ωB97M-V/SMD//B3LYP-D4 gives the aqueous cleavage of the Si-Sb bond of SiH2(OH)-SbH2 (a cluster model of antimony-doped silicon) by OH⁻ with N(CH3)4⁺ (3 further explicit waters, etchant at 1 mol/L, its parts already together, direct path with no adduct) (remark: this method missed its lab check) a ΔG‡(25 °C, largest rise from reactants or any earlier minimum) of 56.7 kJ mol⁻¹ and a per-bond log10 TST rate (rate in s⁻¹) for 1 M preassociated etchant at T = 25 °C of 2.9.